DFT results

| formula | space group | case | functional | remark | energy required to interchange two atoms on nearby lattice sites [eV] |
|---|---|---|---|---|---|
| D022 VAl<sub>3</sub> | - | paired Al-on-V and V-on-Al antisites, charge: 0 | DFT-r2SCAN | - | 3.04 |
| La3CuGeS7 | P63 | Cu and Ge on each other's sites, charge: 0 | DFT-r2SCAN | - | 2.77 |
| alpha-PbO2-type GeO<sub>2</sub> | Pbcn | paired Ge-on-O and O-on-Ge antisites, charge: 0 | DFT-r2SCAN | ends as another defect, in which an exchanged atom lies far from the site that it was given | 13.40 |
| monoclinic BaSe<sub>2</sub> | C2/c | paired Ba-on-Se and Se-on-Ba antisites, charge: 0 | r2SCAN+rVV10 | ends as another defect, in which an exchanged atom lies far from the site that it was given | 3.38 |